Task: estimate the r2SCAN+rVV10 result for the reaction Ru(dmbd)(CO)2* + H2 → Ru(dmbd)(CO)2(H2) (which leaves the surface) on OH-terminated amorphous HfO2 (6.7 groups/nm²) bearing Ru(dmbd)(CO)2* formed from Ru(dmbd)(CO)3 by CO elimination (simulation cell cross-section 1.19 nm²) (remark: not checked against measurements; one patch of a glass that a learned potential made; the precursor's own reaction is doubtful).
Answer: activation barrier (from the adsorbed state) 0.77 eV, reaction energy (from the separated reactants to the adsorbed products) 0.09 eV and desorption energy of the gaseous product 0.86 eV

Q: What does r2SCAN+rVV10 give for the reaction [C8H17O3P]H* + MoCl5 → [C8H17O3P]MoCl4* + HCl at a full inhibitor layer of octylphosphonic acid (bound by OctPO3H2 → PC8H18O3* + ½ H2; 5.0 per nm²), less one molecule per cell, on bare TiN(100) surface (simulation cell cross-section 1.78 nm²) (remark: not checked against measurements; an unconfirmed saddle; the adsorbed precursor is ionized, so this holds only at about one per cell)?
A: The activation barrier (from the adsorbed state) is 1.05 eV.

Task: estimate the optB88-vdW//r2SCAN+rVV10 result for the reaction Si-H* + GeCl4 → Si-Cl* + GeHCl3 on H–Si(110) (every top-layer Si singly H-terminated) (simulation cell cross-section 1.25 nm²) (remark: r2SCAN+rVV10 missed its lab check on barriers).
Answer: activation barrier (from the adsorbed state) 1.64 eV and transition-state energy (relative to the separated reactants) 1.20 eV

Q: What does r2SCAN+rVV10 give for the reaction C8H11O3Si* + H* → C8H12O3Si at a full inhibitor layer of trimethoxy(phenyl)silane (bound by SiPh(OMe)3 + H* → SiC8H11O2* + CH4O; 1.8 per nm²) on amorphous Al2O3 with 7.2 OH per nm² (1.11 nm² cell) (remark: this method missed its lab check on layers' densities and losses; one patch of a glass that a learned potential made; the slab has a lower form)?
A: The activation barrier is 0.64 eV, the reaction energy (to the adsorbed products) is 0.64 eV, the reaction energy (to the separated products) is 2.05 eV and the desorption energy of the gaseous product is 1.42 eV.

Task: estimate the rev-vdW-DF2//r2SCAN+rVV10 result for the reaction Ir(MeCp)(chd) → Ir(chd)* + MeCp* (Ir(MeCp)(chd) = (1,3-cyclohexadiene)(methylcyclopentadienyl)iridium) on bare (0001) face of ruthenium (simulation cell cross-section 1.01 nm²) (remark: r2SCAN+rVV10 missed its lab check on barriers; a higher saddle may lie on the way; crowded by its periodic images; the adsorbed molecule has a nearly broken bond).
Answer: activation barrier (from the adsorbed state) 0.18 eV

Task: estimate the ωB97M-V//r2SCAN+rVV10 result for the reaction O-H* + Ru(PhEt)(Et-chd) → O-Ru(PhEt)(Et-chd·H)* (Ru(PhEt)(Et-chd) = (1-ethyl-1,4-cyclohexadiene)(ethylbenzene)ruthenium) on α-cristobalite SiO2(101) with 4.9 single silanols per nm² (1.63 nm² cell) (remark: r2SCAN+rVV10 missed its lab check on barriers; a lower path may exist).
Answer: activation barrier (from the adsorbed state) 0.98 eV and transition-state energy (relative to the separated reactants) -0.10 eV

Q: What does rev-vdW-DF2//r2SCAN+rVV10 give for the reaction Hf(MeCp)2Me(OMe) → Hf(MeCp)2(OMe)* + Me* (opening one of the surface's Si-N bonds; Hf(MeCp)2Me(OMe) = methoxo(methyl)bis(methylcyclopentadienyl)hafnium) on non-crystalline Si3N4 with areal densities of 4.3 F and 4.3 NH per square nanometre (simulation cell cross-section 1.16 nm²) (remark: r2SCAN+rVV10 missed its lab check on barriers; its edge-sharing tetrahedra may be unusually reactive; one patch of a glass that a learned potential made; the saddle may be that of another motion; the slab has a lower form)?
A: The activation barrier (from the adsorbed state) is 1.20 eV and the transition-state energy (relative to the separated reactants) is 0.29 eV.

Q: What does optB88-vdW//r2SCAN+rVV10 give for the reaction CoCp2 → Co(C5H5)* + C5H5* (CoCp2 = bis(cyclopentadienyl)cobalt) at a full inhibitor layer of butanethiol (bound by BuSH → C4H9S* + ½ H2; 6.1 per nm²), less one molecule per cell, on bare (0001) face of cobalt (simulation cell cross-section 1.47 nm²) (remark: not checked against measurements; a surface atom is drawn up, over an unknown barrier; from a constrained structure, not a true saddle; its electronic state is in doubt; the inhibitors move aside, over an unknown barrier)?
A: The activation barrier (from the adsorbed state) is 4.33 eV.

Q: What does optB88-vdW//r2SCAN+rVV10 give for the reaction C4H10N* + H2O → BuNH2 + OH* at a full inhibitor layer of butylamine (bound by BuNH2 → C4H10N* + ½ H2; 6.1 per nm²) on bare (110) face of tungsten (simulation cell cross-section 1.48 nm²) (remark: r2SCAN+rVV10 missed its lab check on layers' densities and losses)?
A: The activation barrier (from the adsorbed state) is 0.66 eV, the transition-state energy (relative to the separated reactants) is 0.52 eV and the reaction energy (from the separated reactants to the separated products) is 0.33 eV.